Simulation summary

## AlB2-type NbB2 (space group No. 191)
PET-OMat-S (machine-learned potential) results
energy of formation: -0.69 eV/atom
measured: formation enthalpy = -246.9 kJ/mol, or -0.853 eV/atom (hexagonal)